First-principles data

ordered Ga₀.₂Al₀.₈N in C2/m, (100) slab, slab thickness = 16.8 Å
functional: DFT (PBE)
average nearest-neighbour interatomic distance: 1.966 angstrom
slab thickness between the outermost nuclei: 15.87 angstrom
shortest interatomic distance: 1.823 angstrom